DFT results

With DFT-r2SCAN, we obtain for Rb₂AlH₃ (rubidium aluminum hydride) in P6₃mc a ρ_calc of 2.29 g/cm^3, an E_compound − E_competing phases of 45 meV per atom and an E_coh of 2.22 eV atom⁻¹.
Calculations on NiOsTaTe₂ (nickel osmium tantalum telluride) in P2₁ with r²SCAN+rVV10 yield a magnetization M of 0.00 Bohr magnetons per atom.
Calculations on VAgP₂Se₆ in C2 with r²SCAN+rVV10 yield an average silver binding energy Eb of 0.65 eV atom⁻¹, an Ag-induced volumetric strain with respect to the empty framework of 5.0 %, an energy above the convex hull of competing phases for the host emptied of all silver of 8 meV per atom, an energy above hull after full Ag removal of 8 meV per atom and an avg. E_bind(Ag) of 0.65 eV.
Calculations on V2GeC in P63/mmc with DFT-r2SCAN yield a magnetization M of 0.00 Bohr magnetons per atom.
Calculations on BaOs₂O₆ (barium osmium oxide) in Amm2 with r²SCAN linear response, Monte Carlo yield an AFM transition temperature T_N from linear-response Jij of 848 K.
With DFT-r2SCAN, we obtain for PmMg₁₂Bi₉ intermetallic in Immm a formation energy of -0.31 eV atom⁻¹.
With DFT-r2SCAN, we obtain for Sc₃CoC₄H in Immm (wavelength: 633, thickness: 10) a C* value in CIELAB colour space of 7, a flat-surface absorptance averaged over the solar spectrum of 54 %, a visible light transmittance of a 10 nm thick film of 37 % and a bandwidth of hyperbolic dispersion of 0.09 eV.
With DFT-r2SCAN, we obtain for YRuGe (yttrium ruthenium germanide) in Pnma a ρ_calc of 7.80 g/cm^3, an E_coh of 5.53 eV atom⁻¹ and a total density of states (TDOS) at EF of 0.77 per eV per atom.
With a learned potential, on a structure that the potential relaxed and DFT didn't, we obtain for Sn₃S₁₃ (tin sulfide) in P1 a mean atomic volume of the structure optimised with a machine-learned potential and not with DFT of 24.36 Å^3/atom, a MLFF formation energy E_form of the MLFF-optimised structure without DFT re-optimisation of -0.261 eV atom⁻¹ and a MLIP energy above competing phases (MLIP-relaxed structure, no DFT relaxation) of 32 meV per atom.
With DFT-r2SCAN, we obtain for CsPd₃Pb₅ intermetallic in P6/mmm a ρ_calc of 9.12 g/cm^3 and a total density of states (TDOS) at EF of 0.85 per eV per atom.
With DD-r²SCANH with spin-orbit coupling, we obtain for ordered Ba₀.₅Ca₀.₅CO₃ in P6₃/m a calculated energy band gap of 8.87 eV.
Calculations on GeSb₂O₆ in P312 with r²SCAN+D4 yield a volume of 12.2 Å^3/atom.
With DFT-PBE, we obtain for MgAuGa intermetallic in P6₃/mmc a magnetization M of 0.00 Bohr magnetons per atom.
Calculations on RbLi₃TiO₄ (rubidium lithium titanium oxide) in P-1 with DFT-r2SCAN yield a calculated energy band gap of 4.45 eV.
Calculations on NiMn2VO6 in P1 with r²SCAN+U yield a volume of 10.0 Å^3/atom.
With DFT-r2SCAN, we obtain for LiNi₂RhO₆ (lithium nickel rhodium oxide) in C2/m a formation energy of -1.15 eV atom⁻¹.
Calculations on Ce₂SbH₃ in P-3m1 with DFT-r2SCAN yield a bulk modulus of 64 GPa.
With r²SCAN+rVV10, we obtain for Tl2Cu2HfO4 in C2/m a ρ_calc of 9.17 g/cm^3 and an E_coh of 5.09 eV atom⁻¹.
Calculations on AcFeO₃ (actinium iron oxide) in Imma with DFT-HSE06 yield a formation energy of -2.72 eV atom⁻¹.
With r²SCAN+rVV10, we obtain for K2P3 in Fmmm a G of 11 GPa and an elastic modulus of 29 GPa.
With DFT-r2SCAN, we obtain for AlPtRh₄Mn₂B₂ in P4/mbm a formation energy of -0.65 eV atom⁻¹.
Calculations on Li₂PtGa intermetallic in F-43m with DFT-PBE yield a bulk modulus of 83 GPa.
With DFT-r2SCAN, we obtain for MgBe2Sb2 in P-3m1 a volume of 20.2 Å^3/atom.
With DFT-HSE06, we obtain for Lu4N2S3 in Pnnm a formation energy of -2.00 eV atom⁻¹.